Compound  Symmetry  Functional  Heat of formation [eV/atom]
OsY6O12  R-3  DFT (r2SCAN)  -3.33